Formula	Case	Theory	top filled electronic level, measured from the vacuum level on the side where the atom sits [eV]	E$_{LUMO}$ − E$_{vac}$ (atom side) [eV]
one Cs atom on free-standing monolayer 1H-WSe2 with a vacancy of one W and three of its Se neighbours (cut from the upper face)	where it lands from above, in a periodic sheet of 77 atoms	r²SCAN+rVV10	-4.12	-3.71
single Ca atom on Se-deficient freestanding monolayer 1H-WSe$_2$, two neighbouring Se atoms removed from the top surface	as adsorbed, incident from above, supercell with 79 atoms in the sheet	HSE06+rVV10 on r²SCAN+rVV10 geometries	-4.60	-3.66
one Sc atom on free-standing monolayer 1T-PtS2 with two S vacancies, one in each face and as close as they can be	where it lands, in a periodic sheet of 46 atoms	r²SCAN+rVV10	-5.31	-4.92
one Pb atom on free-standing monolayer 1H-MoTe2 with two Te vacancies, one in each face and as close as they can be	where it lands, in a periodic sheet of 61 atoms	r²SCAN+rVV10	-4.74	-4.16
single Nb atom on S-deficient freestanding monolayer 1H-WS$_2$, two neighbouring S atoms removed from the top surface	as adsorbed, incident from above, supercell with 79 atoms in the sheet	r²SCAN+rVV10	-4.92	-4.40
isolated Zr atom on defective free-standing ML 1T-HfS$_2$ (one V_S, upper S sublayer)	as adsorbed, incident from above, supercell with 47 atoms in the sheet	r²SCAN+rVV10	-4.91	-4.51
Re single atom + V_Se(top) in free-standing InSe monolayer	as adsorbed, incident from above, supercell with 63 atoms in the sheet	r²SCAN+rVV10	-5.67	-4.93
Sc single atom on defective free-standing 1H-WSe$_2$ monolayer with a seven-atom vacancy (1 W + its 6 Se neighbours)	initial adsorption site, periodic layer of 74 atoms per supercell	HSE06+rVV10 on r²SCAN+rVV10 geometries	-5.27	-4.60
individual Cd atom on a free-standing 1H-MoSe$_2$ monolayer in which O occupies one Se site of the upper Se plane	as adsorbed, incident from above, supercell with 81 atoms in the sheet	r²SCAN+rVV10	-5.33	-4.12